{"compound": "hexagonal GaN", "system": "Fe in an interstitial position (Fe(i)), charge +1, spin 3/2, about C3v symmetry, nucleus: Ga with 4 N at 1.94 to 1.97 Å, 4.06 Å from the atom with the most spin, mean of 3 alike", "method": "PBEsol on HSE06 geometries", "remark": "the isotropic part lacks core polarization", "isotropic hf interaction constant a of ⁶⁹Ga [MHz]": 13.9, "⁶⁹Ga anisotropic hyperfine parameter b (A∥ = a + 2b) [MHz]": 1.12}